Computed values

crystal  system  functional  remark  surface energy per unit area (mean of both faces, relative to the crystal and free H2O at 0 K) [J/m^2]  average adsorption energy E_ads per H₂O molecule, referenced to the clean slab (negative if favourable) [eV]
a free-standing (101) film of 5 cation layers cut from tetragonal (P42/nmc) HfO2  indexed on a 3.6 × 3.6 × 5.2 Å cell, with 4 H2O taken up on each face per 45 Å² cell  one-shot HSE06 on r2SCAN+rVV10 orbitals and geometries  the same calculation in r2SCAN+rVV10 missed its lab check; it may have no barrier to the lower form; only metastable  -0.29  -1.039